Computed values

crystal & space group & case & functional & d(C–W) at the defect [angstrom] \\
\hline
monoclinic hafnium oxide & P2$_{1}$/c & carbon dopant on an oxygen site complexed with a tungsten dopant on a hafnium site, charge state -1, 4-fold coordinated O site, C1 symmetry & HSE06 at r2SCAN's lattice & 1.847 \\